Calculated properties

## amorphous InGaZnO4 of low density (5.24 g/cm³), O atom (bonded to 2 In and 2 Zn; 2.70 Å from the defect) at an O vacancy holding one H (charge +1; as H on metal; the missing O was bonded to 1 In, 1 Ga and 1 Zn; nearest metals Zn at 1.8 Å, In at 2.0 Å, Ga at 2.8 Å, Zn at 3.0 Å and Zn at 3.3 Å)
LAK on r2SCAN geometries results
remark: such values missed their lab check; a learned potential made the glass; the structure isn't a minimum in HSE06
NQCC C_Q for ¹⁷O: -1.60 MHz

## ZrO2 in P42/nmc, Li on Zr's site
r2SCAN results
Q_Bader(Li), q = +2: 0.90 e
Q_Bader(Li), q = -1: 0.91 e
Q_Bader(Li), q = -3: 0.92 e

## isolated Cu⁰–Cd⁰ atom pair, lowest potential curve found, separated-atom asymptote set to zero
scalar-relativistic MP2 results
remark: not checked against measurements
V(r = 1.4 Å): 25.38 eV
V(r = 1.5 Å): 15.94 eV
V(r = 1.6 Å): 9.875 eV
V(r = 1.8 Å): 3.454 eV
V(r = 2 Å): 0.830 eV
V(r = 2.2 Å): -0.155 eV

## CH3CH2I/Cu(111)
rev-vdW-DF2 results
adsorption-induced change in zero-point energy: 0 eV
net atoms-in-molecules (AIM) charge of the adsorbate: 0.11 e
ΔWF on adsorption, 0.9 nm² per adsorbate: -1.08 eV
highest unscaled harmonic adsorbate frequency ω_max: 3051 cm^-1